Computed values

Crystal & Space group & Case & Method & Remark & Result \\
\hline
amorphous Ga2O3 & - & O atom (bonded to 3 Ga; to 4 Ga without the defect; 2.42 Å from the defect) at an O vacancy (charge +2; the missing O was bonded to 3 Ga; nearest metals Ga at 1.9 Å, Ga at 1.9 Å, Ga at 2.0 Å, Ga at 3.1 Å and Ga at 3.2 Å) & LAK on r2SCAN geometries & such values missed their lab check; a learned potential made the glass & C_Q (e²qQ/h) of ¹⁷O 2.70 MHz \\
Al(N(CH3)2)3 adsorbed on Al/Ni-terminated NiAl(110) precovered with 1.2 iPr-amd per nm² & - & 1.64 nm² cell, iPr-amd: N,N'-diisopropylacetamidinate & r2SCAN+rVV10//rev-vdW-DF2 & the same calculation in rev-vdW-DF2 missed its lab check on clean surfaces & energy of adsorption (negative = exothermic) -1.87 eV; adsorption energy penalty vs. the clean surface (positive = weaker binding) 0.89 eV \\
zinc-blende ZnSe & No. 216 & Sb at the Zn position, charge +1, no free-carrier scattering & HSE06 (partly with r2SCAN force constants) + T-matrix and Boltzmann transport & the same calculation in r2SCAN missed its lab check on dopants that give free carriers; the defect's scattering is probably a little low; from a small supercell, whose images affect the defect strongly & lattice thermal conductivity κ$_{L}$ (300 K, 1e17 defects/cm³) 17.5 W/mK; κ$_{ph}$ (T = 300 K, n$_{def}$ = 1 × 10¹⁸ cm⁻³) 16.9 W/mK; phononic thermal conductivity at room temperature with 1 × 10¹⁹ defects per cubic centimetre 14.5 W/mK; lattice contribution to the thermal conductivity at room temperature with 1 × 10²⁰ defects per cm³ 8.98 W/mK; lattice thermal conductivity (LTC) with 1 × 10^21 defects/cm^3 at room temperature 3.60 W/mK \\
a-InGaZnO$_{4}$ with 6.9 surface OH sites per nm² & - & band of the Al-Cl stretch of Cl bonded to Al (one mode per cell) at the reacting site before the step O-H* + O-AlCl2* → (O)2AlCl* + HCl (earlier: AlCl3 monomer binds at O-H and loses Cl as HCl), 1.2 nm² cell & r2SCAN+rVV10 & one small patch, and a learned potential made the glass; other bonds also changed, which the equation doesn't show & average bond length for the stretching mode 2.097 Å; longitudinal Cartesian force constant between the bonded atoms 14.0 eV/Å²; participation of the named motion in the band 68 % \\
vacancy-compensated Si-doped rocksalt ZnO (Si on 4.17% and vacancies on 4.17% of all cation sites) & - & stress-free, one quasi-random Zn44Si2O48 cell & r2SCAN+rVV10 & - & volume per cation 19.03 Å³ \\
the reaction Al(iPr-amd)I* → Al(iPr-amd)* + I* on Al-terminated Ni2Al3(10-11) & - & iPr-amd: N,N'-diisopropylacetamidinate & harmonic transition-state theory on optB88-vdW//rev-vdW-DF2 & the same calculation in rev-vdW-DF2 missed its lab check on barriers & log10 k$_{f}$(200 °C) in s⁻¹ 9.7; log10 k$_{f}$(300 °C) in s⁻¹ 10.8; log10 k$_{f}$(400 °C) in s⁻¹ 11.5; lg(k$_{rev}$/s⁻¹) at 300 °C, site-normalised, unit coverages 10.2 \\
amorphous oxide of Ga and Zn in the atomic ratio 1:5 & - & O atom (bonded to 4 Zn; 3.11 Å from the defect) at an O vacancy holding one H (charge +1; as H on metal; the missing O was bonded to 1 Ga and 2 Zn; nearest metals Zn at 1.7 Å, Zn at 1.9 Å, Ga at 2.4 Å, Zn at 2.8 Å and Zn at 2.8 Å) & r2SCAN meta-GGA & such values missed their lab check; a learned potential made the glass; the sign means little, as η is near 1 & C_Q (e²qQ/h) of ¹⁷O 2.21 MHz; electric field gradient asymmetry parameter 0.98 \\
one CO molecule on free-standing monolayer h-BN with a triangular 16-atom hole (ten B and six N) whose 12 rim atoms are replaced by O & - & the relaxed defect's two sides differ, and one is called the upper, in its physisorption well on the upper side & r2SCAN+rVV10 & - & nearest guest–sheet O–O distance 3.11 Å; intramolecular O–C distance 1.135 Å; maximal single-atom displacement in the host sheet 0.05 Å; total magnetic moment 0.00 Bohr magnetons \\
amorphous InGaZnO_x (In/Ga/Zn molar ratio 2/1/3) & - & O atom (bonded to 2 In and 1 Ga; 2.96 Å from the defect) at an O vacancy (charge 0; the missing O was bonded to 3 In and 1 Zn; nearest metals In at 1.9 Å, Zn at 2.3 Å, In at 2.4 Å, In at 2.5 Å and Zn at 2.8 Å) & r2SCAN meta-GGA & not checked against measurements; a learned potential made the glass; it may ionize in a larger cell; with the core hole its sign may differ & O 1s binding energy shift in the initial-state approximation, relative to the O mean in the pristine film 0.13 eV; initial-state ΔBE(O 1s) vs. the same atom without the defect 0.08 eV \\
orthorhombic titanium disilicide & No. 70 & Sc at the Ti position, rich limits set by the pure elements or spontaneous vacancies, ignoring other compounds & PBEsol on r2SCAN geometries & not checked against measurements & Sc impurity formation energy in the Ti-rich limit, referenced to bulk Sc 0.83 eV; Sc impurity formation energy in the Si-rich limit, referenced to bulk Sc -1.18 eV \\
initially bare GaN(10-10), after adsorbing 2.0 Cl per nm² & - & reaction 1/2 Cl2(g) → Cl(surface), 0.99 nm² cell & rev-vdW-DF2//r2SCAN+rVV10 & not checked against measurements & mean reaction energy between zero coverage and this coverage -1.36 eV \\
C & Fd-3m & Mg on C's site next to Sn on C's site, charge -1, spin 1/2, about C1 symmetry, nucleus: Sn with 6 C at 1.99 to 2.31 Å and 1 Mg at 2.30 Å, part of the defect, 3.47 Å from the atom with the most spin & r2SCAN on HSE06 geometries & - & N↑ − N↓ in the atom's Voronoi cell 0.005 electrons \\
Si(100)-(2×1), with one H on each dimer atom & - & F atom (bonded to Ta; F-Ta 1.84 Å) of intact adsorbed TaF5, coverage 0.85 per nm² & r2SCAN ΔSCF on r2SCAN+rVV10 geometries & not checked against measurements & E$_{B}$(F 1s) minus mean E$_{B}$ of the 5 F bonded to Ta in gaseous TaF$_{5}$ -1.63 eV; initial-state contribution to the F 1s core-level shift relative to F bonded to Ta in gaseous TaF$_{5}$, a mean over 5 such atoms 0.06 eV; final-state effect on the F 1s BE shift, referenced to F bonded to Ta in the gas-phase TaF$_{5}$ molecule (average of 5 such atoms) -1.69 eV \\
reaction Rh(acac)(cod)* → Rh(cyclo[CH2CH2CHCHCH2CHCHCH])(acac)* + H* on Rh(111) precovered with 4.5 C2H5 per nm² & - & 1.57 nm² cell, acac: acetylacetonate, cod: 1,5-cyclooctadiene & RPBE//rev-vdW-DF2 & any barrier to entering the layer is left out & transition-state energy relative to the gas-phase reactant 2.77 eV \\
SiO$_{2}$ model cluster Si(OH)$_{2}$F-OSiH$_{3}$ at the second transition state of its silicon–oxygen bond scission by HF in aqueous medium & - & 6 further explicit waters, etchant at 1 mol/L, associative path; at this point: H transfer & ωB97M-V/SMD//B3LYP-D4 & - & Wiberg index of the scissile Si–O bond to the leaving group 0.40; central Si atomic charge (IAO) 1.96 e; net atomic charge of the leaving O from IAO population analysis -0.90 e \\
the reaction WCl6* → WCl5* + Cl* on Si-terminated tetragonal WSi2(112) precovered with 6.4 Cl per nm² & - & 1.24 nm² cell & RPBE//rev-vdW-DF2 & the surface itself rearranges; it may split as it lands; a ligand has nearly left the adsorbed molecule; the layer has a lower arrangement that the search missed; the barrier may be too high, as the path starts above the reactants' lowest state; the layer rearranges into a higher form than its reference, and a lower one may exist; may include a further rebuilding of the surface; the reactant is unbound in this method, so this means little & activation barrier relative to the adsorbed reactant 0.87 eV \\
amorphous oxide of In and Zn in the atomic ratio 2:1 & - & O atom (bonded to 4 In; 3.41 Å from the defect) at an O vacancy holding two H (charge 0; as two H on metals; the missing O was bonded to 4 In; nearest metals In at 1.9 Å, In at 2.1 Å, In at 2.4 Å, In at 2.6 Å and In at 3.4 Å) & LAK on r2SCAN geometries & such values missed their lab check; a learned potential made the glass & C_Q (e²qQ/h) of ¹⁷O -1.93 MHz \\
formation of Rh(CO)$_{2}$* and CH$_{2}$CHCH$_{2}$* from Rh(CH$_{2}$CHCH$_{2}$)(CO)$_{2}$* on the Al/Rh-terminated (110) facet of RhAl already carrying 15.8 Rh adatoms per nm² & - & 1.01 nm² cell & harmonic transition-state theory on r2SCAN+rVV10//rev-vdW-DF2 & the same calculation in rev-vdW-DF2 missed its lab check on clean surfaces' barriers; it may split as it lands; the saddle is mainly another motion than the bond's breaking; may be too fast, as any rise to the separated fragments isn't counted & log10 k$_{f}$(200 °C) in s⁻¹ -1.0; log10 k$_{f}$(300 °C) in s⁻¹ 1.3; log10 k$_{f}$(400 °C) in s⁻¹ 3.0 \\
B4 zinc monoxide & - & Ir at the Zn position, net spin 2 μB at charge +1 and 3 μB at charge 0 & r2SCAN meta-GGA & one charge would lose its carrier to a band; such energies were too low in their lab check & E$_{opt}$ (vertical), electron photoionization to the conduction band from charge 0 0.87 eV; vertical photoluminescence energy for hole capture at charge 0 0.39 eV \\
(0001)-oriented α-Al$_{2}$O$_{3}$ with a hydroxylated surface (15.3 bridging OH sites/nm²) & - & band of the bend of OH bonded to two Al (the highest in wavenumber of 3 such; 2 modes per cell) at the reacting site after the step Ru(dmbd)(CO)3 → Ru(dmbd)(CO)2* + CO (dmbd = 2,3-dimethylbutadiene), 1.4 nm² cell & DFT (PBEsol) & not checked against measurements; the product may have lower forms & I$_{IR}$ per cell (E ⊥ surface) 12 km/mol \\
reaction CH$_{3}$CH* → CH$_{3}$* + CH* on Al-terminated D0₂₃-ZrAl$_{3}$(110) & - & - & rev-vdW-DF2 & - & carbon–carbon distance in the transition structure (bond being broken) 2.21 Å; transition-state imaginary-mode wavenumber with immobile slab atoms, sign dropped 468 cm^-1; net QTAIM charge on the adsorbate in the transition state -1.76 e; ZPVE correction to the forward barrier height -0.10 eV \\
cubic ordered Ga$_{0.875}$Al$_{0.125}$As & No. 216 & Be at the Al position, an ordered alloy, in the growth that favours it most, with chemical potentials relative to the elements of -0.1 eV for Be and -0.94 eV for Al & r2SCAN with HSE06 band edges + a hydrogenic model with r2SCAN's band mass & not checked against measurements & ΔE$_{f}$(q = 0) with the Fermi energy at the VBM 0.48 eV \\
the reaction Cu(acac)2(g) + 3 Al(C2H5)3(g) → CuAl(s) + 2 Al(C2H5)2(acac)(g) + 5 C2H4(g) + 5/2 H2(g) & - & acac: acetylacetonate & rev-vdW-DF2 & this method missed its lab check, putting depositions too far uphill & ΔE$_{elec}$ of reaction -1.28 eV; Gibbs reaction energy at 200 °C, all gases at 1 bar each -5.05 eV; Gibbs reaction energy at 300 °C, all gases at 1 bar each -5.70 eV; Gibbs reaction energy at 400 °C, all gases at 1 bar each -6.35 eV \\
the reaction SiH2I2* → SiH2I* + I* on Si-terminated MnP-type RhSi(011) (axes b < a < c) precovered with 8.8 Cl per nm² & - & 1.58 nm² cell & harmonic transition-state theory on optB88-vdW//rev-vdW-DF2 & the same calculation in rev-vdW-DF2 missed its lab check on clean surfaces' barriers; a lower path may have been missed; any barrier to entering the layer is left out & log10 γ (reaction probability per gas-phase collision with the surface, no blocking by the layer, 300 °C) -8.1 \\
oxygen-containing Σ = 3 (111)[1$\bar{1}$0] symmetrical tilt (coherent twin) boundary in face-centred cubic Ir & - & substituting for Ir, 5.21 solute atoms per nm² & PBEsol + Landauer transport & the same calculation in r2SCAN missed its lab check on pure metals' clean boundaries; may not be converged & increase in resistance-area product over the clean boundary 0.611 fΩ m²; RA product 0.708 fΩ m²; R̄ 57.5 %; Landauer conductance divided by cross-sectional area 0.8133 ×10¹⁵ S/m² \\
the reaction SiH3CH3* → CH3* + SiH3* on Si-terminated PtSi(011) (axes b < a < c) precovered with 5.1 F per nm² & - & 1.58 nm² cell & r2SCAN+rVV10//rev-vdW-DF2 & not checked against measurements; it may split as it lands; the surface itself rearranges; the layer rearranges into a higher form than its reference, and a lower one may exist & ΔE of reaction with adsorbates at infinite separation 0.04 eV \\
wurtzite aluminium nitride & No. 186 & Mo at the Al position, charge +1, spin 1, about C3v symmetry, nucleus: Mo with 4 N at 1.96 to 2.06 Å, part of the defect and with the most spin & r2SCAN on HSE06 geometries & - & N↑ − N↓ in the atom's Voronoi cell 1.527 electrons \\
amorphous InGaZnO_x (In/Ga/Zn molar ratio 3/2/1) & - & O atom (bonded to 3 In and 1 Zn; 3.35 Å from the defect) at interstitial H (charge -1; as H on metal; nearest metals Zn at 1.6 Å, In at 1.9 Å, In at 2.8 Å, Ga at 3.1 Å and In at 3.4 Å) & HSE06 on r2SCAN geometries & such values missed their lab check; a learned potential made the glass; usually not the lowest form at this charge; includes a lasting rearrangement of the glass; the sign means little, as η is near 1 & C_Q (e²qQ/h) of ¹⁷O 3.98 MHz \\
substrate-free HfO$_{2}$ film 5 cation layers thick, cut parallel to the (010) plane of the monoclinic P21/c crystal & - & bare & r2SCAN+rVV10 & this method missed its lab check & interlayer relaxation between cation layers 1 and 2 relative to the bulk (numbered from the surface, averaged over both faces) -8.4 %; interlayer relaxation between cation layers 2 and 3 relative to the bulk (numbered from the surface, averaged over both faces) 0.9 % \\
pristine GaSb(110) & - & etch step *SbH + HBr(g) → Br (on 1 Ga) + *SbH-H (HBr splitting its H-Br bond; once the site has reacted with 1 HBr), 1.58 nm² cell & r2SCAN+rVV10 & - & equilibrium length of the product's new Sb-H bond 1.75 Å \\
amorphous InGaZnO_x (In/Ga/Zn molar ratio 2/3/1) & - & O atom (bonded to 1 In and 2 Ga at 1.80 to 2.19 Å), defect-free, quenched sample 4 & LAK on r2SCAN geometries & such values missed their lab check; a learned potential made the glass & C_Q (e²qQ/h) of ¹⁷O 5.24 MHz \\
protonolysis channel of the gas-phase RhCl₃ + HN(CH₃)₂ reaction leading to Rh(N(CH₃)₂)Cl₂ + HCl & - & - & transition-state theory with Eckart tunneling on CCSD(T)//ωB97X-D3(BJ) & the same calculation in ωB97M-V missed its lab check on rates; a ground state's spin is unsure; needs a change of spin, so may be far slower; overstated, as the saddle lies below the reactants; the pair may be trapped as a complex; its basis overbinds saddles with such heavy atoms, so the barrier is probably too low & log10 k (k in cm³ molecule⁻¹ s⁻¹, 100 °C, singlet path, high-pressure limit) -9.4; log10 k (k in cm³ molecule⁻¹ s⁻¹, 200 °C, singlet path, high-pressure limit) -9.4; log10 k (k in cm³ molecule⁻¹ s⁻¹, 300 °C, singlet path, high-pressure limit) -9.5; log10 k (k in cm³ molecule⁻¹ s⁻¹, 400 °C, singlet path, high-pressure limit) -9.8 \\